Formula, System, Functional, Remark, "Log10 of the Eyring rate per bond in s⁻¹ (80 °C, 1 mol/L of preassociated etchant)"
the aqueous cleavage of the Zr-N bond of ZrF3-NHZr(OH)3 (a cluster model of the oxidised surface of a nitride of Zr) by HF with H3O⁺, "3 further explicit waters, etchant at 1 mol/L, its parts already together, a path on which the metal first binds the new group", PBE0-D3(BJ)/SMD//B3LYP-D4, "this method missed its lab check; the change with temperature is unreliable; the metal has fewer neighbors than in many solids, so may react far more easily than its film; the metal may hold too few waters; ωB97M-V's barriers on metals are below measured ones; forms with a further bridge, which can be much lower, were left out", 5.1